Calculated properties

## CuAlSe2 [R3m], (11-20) surface, 9.9 Å film
DFT-PBEsol results
surface formation energy: 0.3 J/m²

## BaMnRhP2 [I-4m2], (100)-oriented surface, 7.8 Å film
DFT-PBEsol results
surface formation energy: 1.4 J/m²